Within r²SCAN, rhombohedral IrCdSr3O6 in R-3c is found to have a largest spin moment on one atom of 0.428 μB.
The neutral V_Cd defect (5-fold site) in tetragonal Cd3SiO5 in P4/nmm (36-site supercell, all Δμ = 0 relative to the elemental phases) was studied in MACE-MPA-0 (machine-learned potential), where its formation energy equals 4.5 eV.
Within WC, rhombohedral NiRu in R-3m is found to have a density of states within about 0.2 eV of the Fermi level of 1.353 states/eV per atom and a mean Fermi velocity of 3.632 10⁵ m/s.
Within PW91, the (10-10) surface plane of rhombohedral Al2S3 in R-3c (t_film = 5.2 Å) is found to have an electron affinity of 3.7 eV.
Within GFN1-xTB (tight binding), monoclinic Ge3Sn2Si3 in Cm is found to have a volume of 26 Å³ per atom.
Within PBEsol, SnSiO4 in C2221 is found to have a volume of 16 Å³ per atom.
Within RPBE, CuPt-ordered Ga2AsSb is found to have a density of states within about 0.4 eV of the Fermi level of 0.040 states/eV per atom.
Within PBEsol, the neutral V_O defect (next to 2 Sn) in tetragonal SnZrBa2O6 in P4/mmm (30-site supercell, all Δμ = 0 relative to the elemental phases) is found to have a formation energy of 4.4 eV.
The (100) surface of Mg2Zn3Te5 in Imm2 (4.4 Å film) was studied in PBEsol, where its surface energy equals 0.3 J/m².
Within HSE06, the (110) surface plane of zinc blende CdTe (t_film = 6.8 Å) is found to have a calculated smallest direct gap of 2.364 eV. In the lab, bulk CdTe (F-43m) shows a band gap of 1.49 eV (300 K).
Within LDA, a neutral La vacancy in L12 La3In in Pm-3m (32-atom cell, In-rich) (remark: doubtful: it includes the strain energy of another functional's geometry) is found to have a formation energy of 1.4 eV.
cubic CSn7 in P-43m was studied in r²SCAN, where its density of states within about 0.4 eV of the Fermi level equals 0.300 states/eV per atom.